DFT results

HISS run on an O vacancy near the interface of SiO2 on 4H-SiC(11-20), 5.0 Å into the amorphous SiO2 from interface 1, total charge 0, reaction: Si-Si + H2 → Si-H + H-Si (remark: one path at one site in one model; not checked against measurements) finished: energy of the reaction-path starting point relative to the neutral site and H2 at infinite separation = 0.14 eV, ΔETS vs. neutral site + H2(g) = 2.10 eV, relative energy of the final state (zero: separated neutral site and H2 gas molecule) = -1.32 eV